Computed values

Calculations on Au3InSb in Cmcm with r2SCAN yield a hyperbolic bandwidth of 0.00 eV and an interband ε_2 averaged over 800–2500 nm of 34.

Calculations on Sc2Mg3Al3 in Pm with r2SCAN yield a hyperbolic bandwidth of 0.00 eV and an interband ε_2 averaged over 800–2500 nm of 35.

Calculations on ZrVB4 in P6/mmm with r2SCAN yield a hyperbolic bandwidth of 0.00 eV and an interband ε_2 averaged over 800–2500 nm of 30.

With r2SCAN, we obtain for Y2Zn3Ge in Fmmm a hyperbolic bandwidth of 0.00 eV and an interband ε_2 averaged over 800–2500 nm of 26.

Calculations on MnNi3 in Cmmm with r2SCAN yield a hyperbolic bandwidth of 0.00 eV and an interband ε_2 averaged over 800–2500 nm of 27.

Calculations on Ni3PdTe8 in C2/m with r²SCAN+rVV10 yield a hyperbolic bandwidth of 0.00 eV and an interband ε_2 averaged over 800–2500 nm of 30.

With r2SCAN, we obtain for Mg3Au2Zn7 in R-3m a hyperbolic bandwidth of 0.00 eV and an interband ε_2 averaged over 800–2500 nm of 77.

With r2SCAN, we obtain for AgPd2Te2 in C2/m a hyperbolic bandwidth of 0.00 eV and an interband ε_2 averaged over 800–2500 nm of 30.

Calculations on Mg3Cu2Ga4 in C2/m with r2SCAN yield a hyperbolic bandwidth of 0.00 eV and an interband ε_2 averaged over 800–2500 nm of 47.

Calculations on LaMg5 in Cmmm with r2SCAN yield a hyperbolic bandwidth of 0.00 eV and an interband ε_2 averaged over 800–2500 nm of 42.

With r2SCAN, we obtain for Mg5NiAg in P4/mmm a hyperbolic bandwidth of 0.00 eV and an interband ε_2 averaged over 800–2500 nm of 28.

With r2SCAN, we obtain for Ba2Pd4In5 in Fmmm a hyperbolic bandwidth of 0.00 eV and an interband ε_2 averaged over 800–2500 nm of 38.

With r2SCAN, we obtain for YSc2MgPt2 in P-3m1 a hyperbolic bandwidth of 0.00 eV and an interband ε_2 averaged over 800–2500 nm of 34.

Calculations on D023 MgAg3 in I4/mmm with r2SCAN yield a hyperbolic bandwidth of 0.00 eV and an interband ε_2 averaged over 800–2500 nm of 36.

With r2SCAN, we obtain for La4Pt2Au5 in P2/m a hyperbolic bandwidth of 0.00 eV and an interband ε_2 averaged over 800–2500 nm of 31.

Calculations on Mg3In4Sn in C2/m with r2SCAN yield a hyperbolic bandwidth of 0.00 eV and an interband ε_2 averaged over 800–2500 nm of 50.

With r²SCAN+rVV10, we obtain for CuTaNbS4 in P3m1 a hyperbolic bandwidth of 0.26 eV and an interband ε_2 averaged over 800–2500 nm of 2.5.

Calculations on hexagonal Laves phase VBe2 with r2SCAN yield a hyperbolic bandwidth of 0.00 eV and an interband ε_2 averaged over 800–2500 nm of 45.

Calculations on Sc3Zr5 in Cmmm with r2SCAN yield a hyperbolic bandwidth of 0.00 eV and an interband ε_2 averaged over 800–2500 nm of 45.

With r2SCAN, we obtain for Ba2AuZn3Al4 in P-4m2 a hyperbolic bandwidth of 0.00 eV and an interband ε_2 averaged over 800–2500 nm of 26.

With r2SCAN, we obtain for Ni2ZnAs in P2_1/c a hyperbolic bandwidth of 0.00 eV and an interband ε_2 averaged over 800–2500 nm of 37.

With r2SCAN, we obtain for NaAuGa3 in I4mm a hyperbolic bandwidth of 0.00 eV and an interband ε_2 averaged over 800–2500 nm of 27.

Calculations on Pd2SnSi in P2_1/m with r2SCAN yield a hyperbolic bandwidth of 0.00 eV and an interband ε_2 averaged over 800–2500 nm of 30.

With r2SCAN, we obtain for YZn in Cmcm a hyperbolic bandwidth of 0.00 eV and an interband ε_2 averaged over 800–2500 nm of 31.

With r2SCAN, we obtain for Mg6Al7 in R-3m a hyperbolic bandwidth of 0.00 eV and an interband ε_2 averaged over 800–2500 nm of 86.

Calculations on LaY2In in Immm with r2SCAN yield a hyperbolic bandwidth of 0.00 eV and an interband ε_2 averaged over 800–2500 nm of 33.

Calculations on SrNi5Ge3 in Cmcm with r2SCAN yield a hyperbolic bandwidth of 0.00 eV and an interband ε_2 averaged over 800–2500 nm of 41.

With r2SCAN, we obtain for LaAg3Ga3 in P2_1/m a hyperbolic bandwidth of 0.00 eV and an interband ε_2 averaged over 800–2500 nm of 43.

With r2SCAN, we obtain for LaGeSi in Immm a hyperbolic bandwidth of 0.00 eV and an interband ε_2 averaged over 800–2500 nm of 34.

Calculations on La4Ge5Si2 in P2/m with r2SCAN yield a hyperbolic bandwidth of 0.00 eV and an interband ε_2 averaged over 800–2500 nm of 38.

With r2SCAN, we obtain for MgNi7P2 in I4/mmm a hyperbolic bandwidth of 0.00 eV and an interband ε_2 averaged over 800–2500 nm of 39.

With r2SCAN, we obtain for Sc6Rh5Al in Immm a hyperbolic bandwidth of 0.00 eV and an interband ε_2 averaged over 800–2500 nm of 54.